DFT results

Q: What does r²SCAN give for Ba2IrPd3Sb4 (P-4m2)?
A: The electronic DOS at the Fermi energy is 0.57 per eV per atom.

Q: What does r²SCAN give for orthorhombic CaCuP2 (Fmm2)?
A: The electronic DOS at the Fermi energy is 0.42 per eV per atom.

Q: What does r²SCAN give for tetragonal ZrCu4Zn4 (I4/mmm)?
A: The electronic DOS at the Fermi energy is 0.37 per eV per atom.

Q: What does r²SCAN give for orthorhombic TiV2Ga (Ama2)?
A: The electronic DOS at the Fermi energy is 0.79 per eV per atom.

Q: What does r²SCAN give for triclinic Pd13Zn2 (P-1)?
A: The electronic DOS at the Fermi energy is 1.15 per eV per atom.

Q: What does r²SCAN give for cubic RhTe2 (Pa-3)?
A: The electronic DOS at the Fermi energy is 0.66 per eV per atom.

Q: What does r²SCAN give for orthorhombic Ca3Mg9Zn2 (Immm)?
A: The electronic DOS at the Fermi energy is 0.55 per eV per atom.

Q: What does r²SCAN give for KLi4Cu3F12 (Im-3)?
A: The electronic DOS at the Fermi energy is 0.76 per eV per atom.